formula  space group  case  theory  remark  E$_{f}$ [eV]
MgLaSn  P6$_{3}$/mmc  neutral interstitial C, relative to the pure elements, supercell of 36 atoms  LDA  doubtful: it includes the strain energy of another functional's geometry  2.19
Cs$_{2}$ZrO$_{3}$ (caesium zirconate)  Cmcm  neutral vacancy on the O sublattice (3-fold site), relative to the pure elements, supercell of 36 atoms  AM05  doubtful: it includes the strain energy of another functional's geometry  5.82
Ga$_{3}$PAs$_{2}$  C222  neutral vacancy on the P sublattice, relative to the pure elements, supercell of 24 atoms  SevenNet-l3i5 (machine-learned potential)  -  2.81
CdSn$_{6}$ZnO$_{8}$  Pm  neutral vacancy on the Sn sublattice (site 2 of 6), relative to the pure elements, supercell of 32 atoms  LDA  doubtful: it includes the strain energy of another functional's geometry  1.85
Ti2MnPt2PdAl2  P-4m2  neutral Al-on-Ti antisite, 32-atom cell, from the pure elements  PET-MAD-S 1.6 (machine-learned potential)  doubtful: it relaxed to a cell whose proportions differ from the given one's by over 8%  0.10
Ca$_{2}$Pd$_{9}$Sb$_{4}$  P-3m1  neutral vacancy on the Ca sublattice, relative to the pure elements, supercell of 45 atoms  HSE06  doubtful: it includes the strain energy of another functional's geometry  2.54
ordered In$_{0.25}$Al$_{0.75}$P  P-4m2  neutral native P interstitial, relative to the pure elements, supercell of 64 atoms  r2SCAN+D3(BJ)-ATM  -  3.64
Al2GaInP4  P222_1  neutral point defect V_In, 32-atom supercell, elemental reference states  r²SCAN  -  4.56
EuBi2O4Br  P4/mmm  neutral Eu-on-Bi antisite, 32-atom cell, from the pure elements  MACE-MPA-0 (machine-learned potential)  -  -3.62
La$_{2}$Pt$_{3}$AgGe$_{4}$  P-4m2  neutral Ge on the Pt site (5-fold site), relative to the pure elements, supercell of 30 atoms  MACE-MPA-0 (machine-learned potential)  -  1.62
Sr3BiS4  I4/mmm  neutral H interstitial, 32-atom cell, from the pure elements  r²SCAN  doubtful  0.14
Ca$_{2}$AsH  Cmcm  neutral vacancy on the As sublattice, relative to the pure elements, supercell of 32 atoms  GAM  doubtful: it includes the strain energy of another functional's geometry  2.75
Sc$_{4}$P$_{3}$Te  P6$_{3}$/mmc  neutral native Te interstitial, relative to the pure elements, supercell of 48 atoms  HSE06  doubtful: it includes the strain energy of another functional's geometry  5.07
Ba2ScBiO6  R-3  neutral O vacancy, 30-atom cell, from the pure elements  r²SCAN  doubtful: it includes the strain energy of another functional's geometry  2.50
Sr$_{2}$TaNbO$_{6}$  P4/mmm  neutral native Ta interstitial, relative to the pure elements, supercell of 30 atoms  r2SCAN+rVV10  -  7.98
Hf3Rh2Al3  P-62m  neutral H interstitial, 24-atom cell, from the pure elements  LDA  doubtful: it includes the strain energy of another functional's geometry  -0.46